At the r²SCAN+D3(BJ) level, monoclinic HfSn2S2Te2Se2 in #12 (remark: doubtful: it includes the strain energy of another functional's geometry) shows a formation energy of -0.66 eV per atom. At the DFT (PBEsol) level, Ba4Hf3O10 in I4/mmm shows a formation energy of -3.43 eV per atom.